formula  symmetry  case  method  remark  result
Al4P2AsSb  P-4m2, No. 115  -  DFT-r2SCAN  -  m_e* 0.28 m₀
GaAlZn2Ag2Se6  P1, No. 1  -  PET-MAD-S 1.6 (machine-learned potential)  without LO-TO splitting  highest-frequency Γ mode without LO–TO splitting 369 cm⁻¹
CsIF6  R-3  +2% biaxial strain in the (10-10) plane  DFT-HSE06  -  computed VBM–CBM gap 5.29 eV
Ag3Pt  Pm-3m, No. 221  -  HSE12  -  density of states within about 0.4 eV of the Fermi energy 0.209 states/eV per atom
Ti2CSi  P63/mmc  +1% biaxial strain in the (0001) plane  mBEEF  -  atomic volume 12.9 A^3/atom
K2CsOCl  P4/mbm, No. 127  lattice parameters set to RbK2OCl values  DFT-r2SCAN  -  lowest zone-centre optic mode frequency (negative when imaginary) -28.99 cm⁻¹
AlCuAu2  P4/mmm, No. 123  -  DFT-PBEsol  -  lowest zone-centre optic mode frequency (negative when imaginary) 28.49 cm⁻¹
InZrSc2  P4/mmm, No. 123  +1% (001) biaxial strain  DFT-r2SCAN  -  atomic volume 23.3 A^3/atom
MoCoN2  P6_3/mmc, No. 194  -  DFT (LDA)  -  net magnetization 0.73 μB/atom
Ca2N2F  C2/c  -  DFT-r2SCAN  -  ΔH_f -1.76 eV per atom
CdGeN2  I-42d  -  WC  doubtful: it includes the strain energy of another functional's geometry  ΔH_f -0.04 eV per atom
Ta2Pb  I4/mmm  -  DFT-r2SCAN  -  density of states within about 0.2 eV of the Fermi energy 0.363 states/eV per atom; average v_F 5.571 10⁵ m/s
MnTaGaC  P-3m1  -  MACE-MPA-0 (machine-learned potential)  without LO-TO splitting  highest-frequency Γ mode without LO–TO splitting 560 cm⁻¹
InAl3N2As2  P3m1  -  DFT-PBEsol  -  ΔH_f -0.37 eV per atom
InGeCrF6  P3, No. 143  -  r2SCAN+rVV10  doubtful  m_e* 1.50 m₀
Ge2STe3  Cm, No. 8  -  r2SCAN+D3(BJ)  -  atomic volume 33.7 A^3/atom